DFT results

crystal & symmetry & functional & atomic volume [Å³ per atom] \\
\hline
PbLa$_{2}$S$_{4}$ & I$\bar{4}$2d, no. 122 & DFT (r2SCAN) & 24.5 \\
CuBS$_{2}$ & P3m1, no. 156 & r²SCAN+rVV10 & 14.3 \\